Within PBEsol on HSE06 geometries, an Y substitutional on Hf complexed with a C substitutional on O in polar orthorhombic HfO2 in Pca2_1, No. 29 (charge 0, spin 1/2, on the O site with 4 Hf at a mean 2.18 Å, about C1 symmetry, nucleus: Hf with 6 O at 2.06 to 2.24 Å and 1 C at 2.38 Å, 2.38 Å from the atom with the most spin) (remark: the electron may be partly the host's own) is found to have a Voronoi spin population of the atom of 0.056 electrons.
A Si-on-C antisite defect complexed with a Mg substitutional on Si in 4H-CSi (4H polytype, charge -1, spin 1/2, on the quasi-cubic site of C and the quasi-cubic site of Si, about C3v symmetry, nucleus: C with 4 Si at 1.87 to 1.90 Å, 3.26 Å from the atom with the most spin, mean of 3 alike) was studied in r²SCAN on HSE06 geometries, where its Voronoi spin population of the atom equals 0.028 electrons.